Computed values

Calculations on the gas-phase dissociative ionization e⁻ + InMe2Et → InMe2 + C2H5⁺ + 2 e⁻ with B2GP-PLYP-D3(BJ)//ωB97X-D3(BJ) (remark: not checked against measurements) yield a thermochemical threshold energy at 0 K of 10.51 eV.
Calculations on the gas-phase dissociative electron attachment e⁻ + Ga(EtCp)Me → GaMe + EtCp⁻ with PBE0-D3(BJ)//ωB97X-D3(BJ) (remark: not checked against measurements) yield a thermochemical threshold energy at 0 K of -0.37 eV.
With r²SCAN-D4//ωB97X-D3(BJ), we obtain for the gas-phase dissociative electron attachment e⁻ + tBu → Me2C=CH2 + H⁻ (parent molecule: tert-butyl radical) (remark: not checked against measurements) a thermochemical threshold energy at 0 K of 1.07 eV.
Calculations on dissociative electron attachment to gas-phase ZnCl₂(THF) yielding ZnCl₂⁻ and tetrahydrofuran (thf: tetrahydrofuran) with r²SCAN-D4//ωB97X-D3(BJ) (remark: not checked against measurements) yield a thermochemical threshold energy at 0 K of -0.41 eV.